Computed values

At the r²SCAN level, Sc2Zr2Ag (space group #139) shows a colour CIELAB (L*) of 79, a colour CIELAB (a*) of 3, a colour CIELAB (b*) of 3 and a colour CIELAB (C*) of 4.
According to r²SCAN, Na3Sr7Pt2 (space group #65) has a colour CIELAB (L*) of 85, a colour CIELAB (a*) of -1, a colour CIELAB (b*) of 15 and a colour CIELAB (C*) of 15.
At the r²SCAN level, La2NiAg3 (space group #25) shows a colour CIELAB (L*) of 78, a colour CIELAB (a*) of 1, a colour CIELAB (b*) of -2 and a colour CIELAB (C*) of 2.
At the r²SCAN level, HfSn (space group #198) shows a colour CIELAB (L*) of 72, a colour CIELAB (a*) of 2, a colour CIELAB (b*) of 2 and a colour CIELAB (C*) of 3.
According to r²SCAN, ordered BaMg0.5Zn1.5 (space group #63) has a colour CIELAB (L*) of 81, a colour CIELAB (a*) of -3, a colour CIELAB (b*) of 5 and a colour CIELAB (C*) of 6.
According to r²SCAN, LaMgSi (space group #12) has a colour CIELAB (L*) of 77, a colour CIELAB (a*) of 1, a colour CIELAB (b*) of 1 and a colour CIELAB (C*) of 1.
At the r²SCAN level, TiCoPt6 (space group P4/mmm) shows a colour CIELAB (L*) of 85, a colour CIELAB (a*) of -1, a colour CIELAB (b*) of -2 and a colour CIELAB (C*) of 2.
According to r²SCAN, Sc2AgZn6 (space group P6/mmm) has a colour CIELAB (L*) of 77, a colour CIELAB (a*) of 6, a colour CIELAB (b*) of 4 and a colour CIELAB (C*) of 7.
At the r2SCAN+rVV10 level, VTcSe4 (space group #8) shows a colour CIELAB (L*) of 69, a colour CIELAB (a*) of -2, a colour CIELAB (b*) of -4 and a colour CIELAB (C*) of 5.
At the r²SCAN level, Ca8Ag2Al (space group #12) shows a colour CIELAB (L*) of 86, a colour CIELAB (a*) of -3, a colour CIELAB (b*) of 6 and a colour CIELAB (C*) of 6.
At the r²SCAN level, Sc3Mg3Pd2Au (space group #189) shows a colour CIELAB (L*) of 82, a colour CIELAB (a*) of 3, a colour CIELAB (b*) of 8 and a colour CIELAB (C*) of 9.
At the r²SCAN level, PuSe2 (space group #129) shows a colour CIELAB (L*) of 67, a colour CIELAB (a*) of 3, a colour CIELAB (b*) of 20 and a colour CIELAB (C*) of 20.